DFT results

Q: What does r²SCAN give for MgZrAg (P4/nmm)?
A: The DOS within ~0.2 eV of EF is 0.339 states/eV per atom, the shear modulus (VRH average) is 41.25 GPa, the Young's modulus E in the Hill approximation is 104.3 GPa, the elastic tensor component C11 is 111.9 GPa, the elastic tensor component C12 is 59.01 GPa and the elastic tensor component C13 is 57.81 GPa.

Task: estimate the HSE06 result for Pd₇Cu (Fm3̄m).
Answer: DOS within ~0.2 eV of EF 0.795 states/eV per atom

Task: estimate the mBEEF result for Zn₂Pd₆B (Fm3̄m) (with the lattice vectors of Mg₂Pd₆B).
Answer: DOS within ~0.2 eV of EF 0.443 states/eV per atom

Task: estimate the HSE06 result for CuTi₄Al₅ (P4/mmm) (+2.25% shear, axes [001] and [110]).
Answer: DOS within ~0.2 eV of EF 0.484 states/eV per atom, energy relative to the unstrained structure 2.988 meV per atom and shear stress 2.752 GPa

Q: What does r2SCAN+SOC give for RuPd₃Ge₂Si₂ (P4mm) (+1.5% (001) biaxial strain)?
A: The DOS within ~0.2 eV of EF is 0.189 states/eV per atom, the maximum site-projected spin moment is 0.599 μ_B and the magnitude of the largest atomic orbital magnetic moment is 0.021 μ_B.

Task: estimate the optB86b-vdW+SOC result for MnAg₂Sn (Fm3̄m) (with the lattice vectors of MnPd₂Sn).
Answer: DOS within ~0.2 eV of EF 0.383 states/eV per atom, maximum site-projected spin moment 3.692 μ_B and magnitude of the largest atomic orbital magnetic moment 0.018 μ_B

Q: What does r²SCAN give for MnNi₆Zn (P4/mmm)?
A: The DOS within ~0.2 eV of EF is 0.588 states/eV per atom, the spin polarization P close to the Fermi level is -44.04 % and the maximum site-projected spin moment is 3.569 μ_B.

Q: What does PBEsol give for Ti₂Cd (P6₃/mmc)?
A: The DOS within ~0.2 eV of EF is 1.380 states/eV per atom, the spin polarization P close to the Fermi level is -24.23 %, the shear modulus (VRH average) is 42.19 GPa, the Young's modulus E in the Hill approximation is 110.8 GPa, the elastic tensor component C11 is 178.4 GPa and the elastic tensor component C12 is 109.1 GPa.

Task: estimate the r²SCAN result for YFe₂Ge₂ (I4/mmm) (with the lattice vectors of YPt₂Ge₂).
Answer: DOS within ~0.2 eV of EF 0.754 states/eV per atom, spin polarization P close to the Fermi level -56.67 % and maximum site-projected spin moment 2.813 μ_B

Q: What does r²SCAN give for Sc4SnTe3 (Pm-3m) (on the lattice of Sc4GeTe3)?
A: The DOS within ~0.2 eV of EF is 0.462 states/eV per atom, the shear modulus (VRH average) is 43.08 GPa, the Young's modulus E in the Hill approximation is 109.9 GPa, the elastic tensor component C11 is 196.1 GPa, the elastic tensor component C12 is 24.39 GPa and the elastic tensor component C44 is 26.09 GPa.

Task: estimate the LDA result for rock-salt yttrium antimonide (Fm3̄m).
Answer: DOS within ~0.2 eV of EF 0.147 states/eV per atom, shear modulus (VRH average) 41.05 GPa, Young's modulus E in the Hill approximation 103.7 GPa, elastic tensor component C11 182.2 GPa, elastic tensor component C12 18.15 GPa and elastic tensor component C44 24.80 GPa

Q: What does PBEsol give for PbSiGe₂ (Amm2) (-1.6% [100] uniaxial strain)?
A: The DOS within ~0.2 eV of EF is 0.104 states/eV per atom, the energy relative to the unstrained structure is 1.883 meV per atom and the uniaxial stress (tension positive) is -1.223 GPa.

Task: estimate the LDA result for Ti₃S₄Te₂ (P3̄m1).
Answer: DOS within ~0.2 eV of EF 0.403 states/eV per atom

Task: estimate the r²SCAN result for Ti₃In₅ (Cmmm).
Answer: DOS within ~0.2 eV of EF 0.593 states/eV per atom, shear modulus (VRH average) 51.42 GPa, Young's modulus E in the Hill approximation 130.3 GPa, Poisson's ratio (Voigt–Reuss–Hill average) 0.267, longitudinal sound speed in the polycrystalline material 4.652 km/s and polycrystalline transverse sound velocity 2.622 km/s

Task: estimate the OFR2 result for RhNi₂Cu₂Al₅ (P4mm) (+1% (001) biaxial strain).
Answer: DOS within ~0.2 eV of EF 0.365 states/eV per atom

Task: estimate the r²SCAN result for In₂Cu₂BiSb (P4̄m2) (P = 4 GPa) (remark: doubtful: the k-mesh, or the interpolation on it, may be too coarse).
Answer: DOS within ~0.2 eV of EF 0.445 states/eV per atom